formula, space group, system, functional, remark, result, experiment
Nb3CN2, Amm2, "(010) surface, 18.3 Å film", DFT-r2SCAN, -, vacuum work function 4.29 eV, -
AgInBi, Imm2, -, DFT-PBEsol, -, cell parameter a 3.206 angstrom; b-axis length 4.233 angstrom; lattice parameter c 10.65 angstrom; density ρ 9.920 g cm⁻³; average nearest-neighbour interatomic distance 3.084 angstrom; shortest nearest-neighbor distance 3.028 angstrom, -
CsCl-type RbBr, Pm-3m, "(110) face, 11.5 Å thin film", PBE+D3, doubtful: it includes the strain energy of another functional's geometry, specific surface energy 0.30 J m-2, -
Ge4S2SeTe, Pm, "atomically thin sheet, 2-layer-thick film", DFT (LDA), doubtful, E_vac − E_VBM 4.76 eV, -
MnBi2Se2Te2, R-3m, "sheet, 1 layer", DFT-PBE, -, E_vac − E_VBM 5.02 eV, -
beta-MoSi2, P6222, "(0001) surface, 4.4 Å film", DFT-PBEsol, -, specific surface energy 2.31 J m-2, -
zinc-blende CdS, F-43m, "(110) surface, 6.2 Å film", HSE06@PBE, -, E_vac − E_VBM 6.54 eV, "CdS (phase not stated): ionisation energy = 6.7 eV (single crystal, (110) face, 1x1 surface)"
GeP, C2/m, "sheet, 3 layers", DFT (LDA), -, directionally averaged hole effective mass (harmonic mean) 0.280 mₑ, -
Sc3In2N5, I4/mmm, -, DFT-PBE, -, V/N 12.2 A^3/atom, -
MoSiC2, P3m1, "Al substituting for Si (site 2 of 2), 1 in 8", revPBE, doubtful: it includes the strain energy of another functional's geometry, substitution energy E_sub 0.53 eV, -
TaZrN, P4/nmm, "(100) surface, 4.6 Å film", DFT-PBEsol, -, average nearest-neighbour interatomic distance 2.079 angstrom; film thickness measured between the outermost atomic centers 3.085 angstrom; shortest nearest-neighbor distance 1.987 angstrom, -
rutile VO2, P42/mnm, "(100) face, 9.2 Å thin film", DFT-PBE, -, average nearest-neighbour interatomic distance 1.840 angstrom; film thickness measured between the outermost atomic centers 8.836 angstrom; shortest nearest-neighbor distance 1.753 angstrom, -